Simulation summary

adjacent substitutional niobium (on the tungsten site) and oxygen (on the selenium site) in free-standing monolayer 2H-WSe$_2$; HSE06 (remark: not checked against measurements); binding energy for neutral defects (positive = bound) 0.25 eV